DFT results

At the r2SCAN level, MnNi6Zn (No. 225) shows a volume of 11.1 Å³ per atom.